Simulation summary

| compound | system | method | remark | result |
|---|---|---|---|---|
| In(CH3)3 adsorbed on the clean ZrN(100) surface | non-dissociative adsorption, θ = 0.73 nm⁻² | r2SCAN+rVV10 | at best metastable, as a reacted form is lower in r2SCAN+rVV10 | Q_Bader(adsorbate), net -0.23 e; adsorption-induced work function change 0.06 eV |
| SiH4 adsorbed on Co/Si-terminated CoSi(100) precovered with 3.2 Me-amd per nm² | 1.56 nm² cell, Me-amd: N,N'-dimethylacetamidinate | rev-vdW-DF2 | it may split as it lands; the layer has a lower arrangement that the search missed | adsorbate net charge from Bader charge analysis -0.17 e; work function change upon adsorption, ΔΦ 0.20 eV; highest-frequency harmonic mode of the adsorbate 2109 1/cm |
| NF3 adsorbed on chlorinated m-HfO2(-111) (2.3 nm⁻² terminal Cl, 6.9 nm⁻² bridging Cl) | non-dissociative adsorption, θ = 0.76 nm⁻² | r2SCAN+rVV10 | - | Q_Bader(adsorbate), net -0.01 e; vacuum level shift ΔE_vac due to adsorption 0.01 eV |
| adsorbed Ta atom on the Si-terminated TaSi2(10-12) surface precovered with 2.6 SiCl/nm² | simulation cell of 1.53 nm² in the surface plane | rev-vdW-DF2 | - | adsorbate net charge from Bader charge analysis 0.65 e; work function change upon adsorption, ΔΦ -0.20 eV; highest-frequency harmonic mode of the adsorbate 161 1/cm |